Simulation summary

- bixbyite indium sesquioxide, K interstitial, in the growth environment that most promotes this defect: r2SCAN with HSE06 band edges E_f(q = +1, EF = E_VBM) 1.14 eV, E_f(q = 0, EF = E_VBM) 3.71 eV
- Ti3GeO8 in C222, Cl on O's site, site 8l at 0.25 0.46 0.75, in the growth that favours it most: r2SCAN with HSE06 band edges (remark: further charges may be stable) E_f(q = +1, EF = E_VBM) -1.02 eV
- K₆Na₃GaSb₄ in P6₃/mmc, antisite Na on the K sublattice, in the growth environment that most promotes this defect: r2SCAN+rVV10 with HSE06 band edges (remark: further charges may be stable) E_f(q = -2, EF = E_VBM) 3.14 eV
- K2GeF6 in P-3m1, Al on Ge's site, in the growth that favours it most: r2SCAN with HSE06 band edges (remark: further charges may be stable) E_f(q = 0, EF = E_VBM) 0.14 eV
- BaV₂TeO₈ in P2₁/c, antisite Te on the vanadium sublattice, Wyckoff 4e, fractional coordinates (0.49, 0.16, 0.41), defect formation energy minimized over allowed chemical potentials: r2SCAN with HSE06 band edges (remark: further charges may be stable) E_f(q = +1, EF = E_VBM) -0.45 eV
- Li₅TaO₅ in C2/m, native O interstitial, in the growth environment that most promotes this defect: r2SCAN with HSE06 band edges E_f(q = +2, EF = E_VBM) 0.24 eV
- ordered Sr₀.₈Ca₀.₂O in I4/m, native Ca interstitial, in the growth environment that most promotes this defect: r2SCAN with HSE06 band edges (remark: further charges may be stable) E_f(q = +1, EF = E_VBM) 2.05 eV
- KTP-type KSnO(PO₄), Pr replacing K, lattice site 4a (0.13 0.78 0.26), growth environment most favourable for its incorporation: r2SCAN with HSE06 band edges (remark: further charges may be stable) E_f(q = +1, EF = E_VBM) 0.12 eV
- La2O2(SO4) in C2/c, Ca on La's site, in the growth that favours it most: r2SCAN with HSE06 band edges (remark: further charges may be stable) E_f(q = +2, EF = E_VBM) -0.66 eV, E_f(q = +1, EF = E_VBM) 0.37 eV
- lithiowodginite (LiTa₃O₈), native O interstitial, in the growth environment that most promotes this defect: r2SCAN with HSE06 band edges E_f(q = +3, EF = E_VBM) -0.68 eV, E_f(q = +2, EF = E_VBM) 0.10 eV, E_f(q = +1, EF = E_VBM) 1.17 eV, E_f(q = 0, EF = E_VBM) 2.98 eV, E_f(q = -1, EF = E_VBM) 5.97 eV, E_f(q = -2, EF = E_VBM) 7.69 eV
- HfOS (hafnium oxysulfide) in P2₁3, antisite S on the O sublattice, in the growth environment that most promotes this defect: r2SCAN with HSE06 band edges (remark: further charges may be stable) E_f(q = +3, EF = E_VBM) 0.43 eV, E_f(q = +1, EF = E_VBM) 0.89 eV
- NaGaO₂ (sodium gallate) in Pna2₁, Mn replacing Ga, in the growth environment that most promotes this defect: r2SCAN with HSE06 band edges E_f(q = +1, EF = E_VBM) -1.18 eV, E_f(q = 0, EF = E_VBM) 1.25 eV